Computed values

HSE06 hybrid DFT predicts that a N_O-H_i pair in θ-aluminum oxide (#12) (charge -1, spin 1/2, on the O site with 3 Al at a mean 1.83 Å, about Cs symmetry, nucleus: H with 1 N at 1.09 Å, part of the defect and with the most spin) (remark: this charge is never the stable one) has a ¹H Fermi contact coupling of -1.16 MHz, an axial component b of the ¹H hyperfine tensor (with A∥ = a + 2b) of 33.8 MHz, a net spin within the atom's Voronoi cell of 0.268 electrons, a PAW-sphere s spin population of the atom of 0.002 electrons and a spin-up minus spin-down p occupation in the atom's PAW sphere of 0.022 electrons.

HSE06 hybrid DFT predicts that a Si vacancy near the interface of HfO2 on Si(001) (3.0 Å into the Si from interface 2, the lower (001) face of Si against HfO2, at a site bonded to 4 Si) (remark: one site in one model; a broken-symmetry spin state) has a spin-only total magnetic moment of the supercell, charge state 0 of 0.00 μ_B, a d_min(Si–Si) across the vacancy, q = 0 of 2.61 angstrom and a peak single-atom spin from Hirshfeld population analysis, on Si, in the 0 charge state of -0.56 μ_B.